We ran PBE0-D3(BJ)//ωB97X-D3(BJ) on gaseous Mo(NtBu)(OH) (name: (tert-butylimido)(hydroxo)molybdenum) (remark: not checked against measurements) and found that its vertical ionization energy is 7.47 eV, its adiabatic ionization energy is 6.98 eV, its vertical electron affinity is 0.57 eV, its adiabatic electron affinity is 0.64 eV and its anion vertical detachment energy is 0.63 eV.
When interstitial F in FeSi-type RuSi (space group P213) is calculated with r2SCAN with HSE06 band edges (remark: a lower state may be missing; this method missed its lab check), the highest stable charge is 1 e and the lowest stable charge is 0.00 e.
We ran HSE06 on r2SCAN+rVV10 geometries on layered hexagonal (held flat) AlN with In on 33.3% of the cation sites (clamped to the wurtzite phase's (0001) plane at 0% biaxial strain, one quasi-random Al32In16N48 cell) (remark: this method missed its lab check) and found that its computed band gap (counting any defect levels) is 3.01 eV.
We ran scalar-relativistic LDA on the F + Tl system (two neutral atoms in free space) (state: lowest found, energy reference: free atoms) (remark: not checked against measurements) and found that its interaction energy (0.6 Å apart) is 623.6 eV, its interaction energy (0.7 Å apart) is 361.8 eV and its interaction energy (0.8 Å apart) is 217.6 eV.